Simulation summary

| Crystal | System | Method | Remark | Segregation energy from an interstitial site in bulk TiN (negative if bound) (most stable site) [eV] |
|---|---|---|---|---|
| interstitial O at the Σ3 (112)[1-10] symmetric tilt grain boundary in rock-salt TiN | one solute atom per 0.88 nm² | PBEsol | not checked against measurements | -5.42 |